Computed values

compound  space group  theory  remark  E$_{form}$ [eV per atom]
ScS$_{2}$ (scandium sulfide)  C2/m, monoclinic  MACE-MPA-0 (machine-learned potential)  -  -1.5
C2N2Se3  Pnma  DFT-PBEsol  doubtful: it includes the strain energy of another functional's geometry  0.5
bismuth orthovanadate (BiVO$_{4}$)  Cmcm, orthorhombic  optPBE-vdW  -  -2.1
intermetallic Sc$_{4}$RhCo$_{2}$Hg  R$\bar{3}$m, rhombohedral  DFT-PBEsol  -  -0.5
ScLuAl2O6  P-3m1  SevenNet-l3i5+D3(BJ) (machine-learned potential)  -  -3.4
Hf$_{2}$VB$_{6}$ (hafnium vanadium boride)  P6/mmm, hexagonal  WC  -  -0.9
ordered ScZr$_{0.5}$Ti$_{0.5}$Co$_{2}$  P4/mmm, tetragonal  DFT (r2SCAN)  doubtful  -0.4
intermetallic Sc$_{2}$Pt$_{3}$Pd$_{3}$  Pmmm, orthorhombic  DFT-PBEsol  -  -1.0
BaIn$_{4}$Sb$_{2}$ (barium indium antimonide)  C2/m, monoclinic  DFT (r2SCAN)  doubtful: it includes the strain energy of another functional's geometry  -0.4
Zn$_{3}$Pb$_{4}$S$_{3}$Se$_{4}$  R3m, rhombohedral  DFT-PBEsol  -  -0.4
intermetallic HgCu$_{5}$  P$\bar{6}$2m, hexagonal  DFT (LDA)  -  0.0
Ca$_{2}$GeS$_{4}$  P2$_{1}$/m, monoclinic  DFT-PBEsol  -  -1.4